Computed values

The (11-20) surface of LuSF [R-3m] (5.8 Å film) was studied in r2SCAN, where its IP equals 5.30 eV.

Within PBEsol+D3(BJ), a (100)-oriented surface of SrTe$_3$ [P$\bar{4}$2$_1$m] (11.6 Å thick) is found to have an IP of 5.18 eV.

Within HSE06+D3(BJ), a 2D sheet of scandium tantalate (ScTaO$_4$) [P2/m] (2-layer) is found to have an IP of 9.08 eV.

A (11$\bar{2}$0)-oriented surface of ilmenite-type zinc metasilicate (4.8 Å thick) was studied in PBEsol, where its IP equals 6.96 eV.

Within sX-LDA, a (100)-oriented surface of Sr$_2$HgAsSb [Cmc2$_1$] (6.9 Å thick) is found to have an IP of 4.32 eV.

Within HSEsol, the neutral point defect V$_{O}$ (2-fold site) in a sheet of copper(II) sulfate (CuSO$_4$) (24 atoms per supercell) (remark: doubtful) is found to have an IP of 8.73 eV.

Within r2SCAN, a (11$\bar{2}$0)-oriented surface of InBP$_2$ [P3m1] (9.0 Å thick) is found to have an IP of 4.97 eV.

Within HLE17, the (100) surface of SrSnS2 [Pmn21] (4.1 Å film) is found to have an IP of 5.51 eV.

A (010)-oriented surface of BaSnS$_3$ [Pnma] (7.9 Å thick) was studied in r²SCAN+D3(BJ), where its IP equals 5.60 eV.

Within PBEsol+D3(BJ), a (11$\bar{2}$0)-oriented surface of BaSrCl$_4$ [R$\bar{3}$m] (7.5 Å thick) is found to have an IP of 5.93 eV.

A (010)-oriented surface of Cs$_2$Ge$_3$Te$_5$ [C2/m] (4.3 Å thick) was studied in HISS, where its IP equals 4.71 eV.

A (010)-oriented surface of YWN$_3$ [Ama2] (21.7 Å thick) was studied in optPBE-vdW, where its IP equals 4.98 eV.

Within PBEsol, a (100)-oriented surface of Ca$_2$MgSe$_3$ [Immm] (4.0 Å thick) is found to have an IP of 4.97 eV.

The (001) surface of TaO2 [P21/c] (5.1 Å film) was studied in r2SCAN, where its IP equals 4.88 eV.

A (11$\bar{2}$0)-oriented surface of La$_2$Pt$_2$SbP [P3m1] (8.8 Å thick) was studied in SOGGA, where its IP equals 3.80 eV.

A 2D sheet of NaH$_3$O$_2$ [Pbca] (1 monolayer) was studied in LDA, where its IP equals 5.95 eV.

Within LDA, a (100)-oriented surface of CsCdAs [P4/nmm] (6.9 Å thick) is found to have an IP of 2.99 eV.

The (100) surface of Rb2K2OBr2 [I4/mmm] (10.3 Å film) was studied in PBEsol, where its IP equals 2.65 eV.

The (001) surface of KTlCl4 [I41/a] (3.8 Å film) was studied in r2SCAN, where its IP equals 8.17 eV.

A (110)-oriented surface of GaAlNP [Pmc2$_1$] (12.1 Å thick) was studied in PBEsol, where its IP equals 5.27 eV.

A (11$\bar{2}$0)-oriented surface of Ca$_4$N$_2$BrI [R$\bar{3}$m] (3.7 Å thick) was studied in r2SCAN, where its IP equals 3.22 eV.

Within r²SCAN+rVV10, a (11$\bar{2}$0)-oriented surface of NiCuF$_6$ [R$\bar{3}$] (12.2 Å thick) (remark: doubtful: the run may have ended in a false, metastable or unconverged electronic or spin state) is found to have an IP of 9.18 eV.

Within HSE06, a (110)-oriented surface of Rb$_2$AgRhCl$_6$ [Fm$\bar{3}$m] (10.5 Å thick) is found to have an IP of 7.00 eV.

Within MGGAC, the (010) surface of Ca2PF [Pmmn] (10.6 Å film) is found to have an IP of 2.23 eV.